DFT results

SiI<sub>3</sub> adsorbed on the Mo (110) facet
functional: optB88-vdW//rev-vdW-DF2
remark: the same calculation in rev-vdW-DF2 missed its lab check; some starts fell apart, so it may be short-lived
ΔE<sub>form</sub> with HI, SiH<sub>4</sub> and H<sub>2</sub> gases as the energy reference: -4.63 eV

F interstitial in low-density amorphous InGaZnO<sub>4</sub> (5.53 g/cm³), site of a threefold-coordinated fluoride anion at charge -1, F–Zn distances of 1.96, 2.09 and 2.18 Å, Fermi energy at the conduction band edge, with respect to ½F<sub>2</sub>
functional: r²SCAN
remark: a learned potential made the glass; not checked against measurements; one site in one model; includes a lasting rearrangement of the glass
formation energy of the defect in the -1 charge state: -3.55 eV

CHCHCHCHCCHC adsorbed on Ru(10-11)
functional: rev-vdW-DF2
remark: this method missed its lab check
formation energy relative to CH<sub>4</sub>(g) and H<sub>2</sub>(g): 5.30 eV

CH<sub>2</sub>C(O)CHC(CH)O adsorbed on the Rh (111) facet
functional: r2SCAN+rVV10//rev-vdW-DF2
remark: the same calculation in rev-vdW-DF2 missed its lab check; the slab's lower magnetic state isn't used
ΔE<sub>form</sub> with CH<sub>4</sub>, H<sub>2</sub>O and H<sub>2</sub> gases as the energy reference: 6.03 eV

B(ads) on Ir(111)
functional: r2SCAN+rVV10//rev-vdW-DF2
remark: the same calculation in rev-vdW-DF2 missed its lab check
formation energy relative to BH<sub>3</sub>(g) and H<sub>2</sub>(g): -1.64 eV